Calculated properties

fluorinated m-HfO2(001) with 7.6 bridging F/nm², surface Hf atom (bonded to 4 O and 2 F, and to O of the adsorbate; 1.0 Å below the adsorbate-free surface's top heavy atom) beside intact adsorbed acetylacetone (enol), θ = 0.95 nm⁻²; r²SCAN+rVV10 (remark: one of several forms of this termination; the surface is metastable, as it has a lower form); shortest Hf–O bond length: 1.94 angstrom; maximum Hf–O bond length: 2.27 angstrom; shortest Hf–F bond length: 2.11 angstrom; maximum Hf–F bond length: 2.17 angstrom; length of the Hf-O bond to the adsorbed species: 2.20 angstrom
a-Ga-Zn-O (cation ratio Ga:Zn = 1:2), O atom (neighbours Zn at 1.93 Å (which has 4 O), Zn at 2.01 Å (4 O), Zn at 2.03 Å (4 O), Zn at 2.27 Å (4 O)), undefected host, quenched structure no. 1, broadening width 1 eV, energies corrected to reproduce the experimental peak in ZnO; r²SCAN with half a core hole (remark: such values missed their lab check; a learned potential made the glass); leading-edge position of the O K-edge XAS at σ_abs = 0.25 Mb: 531.50 eV; spectral centroid E_c of the oxygen K-edge absorption in the range 528 to 548 eV: 538.31 eV; photon energy of the 1st of 2 absorption maxima at the oxygen K edge: 534.3 eV; O K-edge NEXAFS peak energy (2nd peak out of 2): 537.2 eV
Mo [Im-3m], (100) cleavage through a layer of substitutional Cr on Mo sites, 1 Cr per 4 primitive in-plane unit cells (planar density 2.52 × 10¹⁴ cm⁻²), electrically neutral cell, fracture plane between layers initially 1.58 Å apart; r²SCAN+rVV10 on r²SCAN geometries (remark: not checked against measurements; r2SCAN probably overstates the clean faces' magnetism); change in rigid work of separation per Cr atom relative to the pure crystal: -1.35 eV; rigid-block cohesive strength estimated at the separation of maximum traction in r2SCAN: 42.0 GPa; relative change in maximum cleavage stress with respect to the pristine crystal, estimated at the separation where the r²SCAN traction peaks: -5.9 %
α-cristobalite SiO2(101) with 4.9 single silanols per nm², O atom (in H5O3Si2; bonded to 2 O) of the adsorbed product of the step O-SiH2(SiH3)* + O3 → O-SiH(SiH3)(OOOH)* (earlier: Si3H8 binds at O-H and loses SiH3 as SiH4), coverage 0.61 per nm²; r²SCAN ΔSCF on r²SCAN+rVV10 geometries (remark: not checked against measurements; the product may have lower forms); initial-state part of the O 1s shift (relative to O bonded to 2 O in gaseous O3): -4.49 eV